First-principles data

LAK on r²SCAN geometries predicts that a Zn atom (bonded to 3 O; to 4 O without the defect; 2.55 Å from the defect) at interstitial H (charge -1; as a hydroxyl; nearest metals Ga at 2.3 Å, Zn at 2.6 Å, In at 2.8 Å, In at 2.8 Å and Zn at 2.9 Å) in reduced-density amorphous InGaZnO₄ (ρ = 5.53 g cm⁻³) (remark: such values missed their lab check; a learned potential made the glass; it may ionize in a larger cell; metals trap two of the electrons, and in HSE06 such forms are almost never as stable as charge +1; includes a lasting rearrangement of the glass; the sign means little, as η is near 1) has a ⁶⁷Zn NMR quadrupolar coupling parameter C_Q of 44.9 MHz.
DFT-r2SCAN gives a Zn atom (bonded to 4 O; 3.56 Å from the defect) at an O vacancy (charge +2; the missing O was bonded to 1 In, 1 Ga and 2 Zn; nearest metals Zn at 1.7 Å, In at 2.3 Å, Ga at 2.5 Å, Zn at 3.1 Å and Zn at 3.3 Å) in In-Ga-Zn oxide (amorphous, 1:1:2 metal atomic ratio) (remark: such values missed their lab check; a learned potential made the glass; includes a lasting rearrangement of the glass) a ⁶⁷Zn NMR quadrupolar coupling parameter C_Q of 17.9 MHz and a ηQ of 0.54.